Simulation summary

[r2SCAN+rVV10] trigonal CdPb2I6(0001) (P-31m): γ_surf = 0.09 J/m²